Simulation summary

Q: What does r2SCAN+rVV10 give for BaMg2Bi2 (P-3m1)?
A: The mean Bader charge (Ba) is 1.30 e, the mean Bader charge (Mg) is 1.51 e and the mean Bader charge (Bi) is -2.16 e.